Simulation summary

Calculations on S on C's site next to vanadium (V, which isn't a vacancy) on Si's site in 4H-SiC in P63mc (4H polytype, charge 0, spin 3/2, on the quasi-cubic site of C and the quasi-cubic site of Si, about Cs symmetry, nucleus: Si with 4 C at 1.81 to 1.91 Å, 3.2 Å from the atom with the most spin, mean of 2 alike) with DFT-HSE06 (remark: the isotropic part lacks core polarization) yield an isotropic ²⁹Si hyperfine parameter A_iso of -19.5 MHz and a b(²⁹Si) (A∥ = a + 2b) of -0.58 MHz.